Calculated properties

Ca₂N₂Se (C2/c, #15)
functional: PET-MAD-S 1.6 (machine-learned potential)
Debye temperature (elastic): 366.4 K

BaSrHf₃O₈ (Cm, #8)
functional: PBEsol
Debye temperature (elastic): 333.6 K

Au5Ge (C2/m)
functional: PBEsol
Debye temperature (elastic): 124.3 K

Hf2SnSiO8 (I-4m2)
functional: PBEsol
Debye temperature (elastic): 447.8 K

La₂Pt₂Zn (Immm, #71)
functional: PBEsol
Debye temperature (elastic): 199.8 K

AuAlSe₂ (P4₂/m, #84)
functional: LDA
Debye temperature (elastic): 128.4 K

ZnLaAg2 (R-3m)
functional: HSE06
Debye temperature (elastic): 205.5 K

Be2Nb (P6/mmm)
functional: HISS
Debye temperature (elastic): 785.5 K